Simulation summary

Formula; Space group; Functional; Width of the hyperbolic region [eV]; Average interband dielectric loss factor ε″ over the 800–2500 nm band
orthorhombic Zn5MgCa2; Cmcm, no. 63; r²SCAN; 0.00; 51